Simulation summary

GaAl4P2As3 [I-4m2]
functional: r2SCAN
bulk modulus B: 82 GPa

Rh7Cd [Fm-3m]
functional: PBEsol
ν_H: 0.283
v_L (polycrystal): 5.933 km s⁻¹
v_t (polycrystal): 3.264 km s⁻¹
Debye temperature from elastic constants: 448.7 K